DFT results

Calculations on TiMn2Ni4Al (P4/mmm) with r2SCAN yield a volumetric mass density of 7.03 g/cm³, an E_coh of 4.56 eV/atom and an electronic density of states at the Fermi level N(E_F) of 0.583 per eV per atom.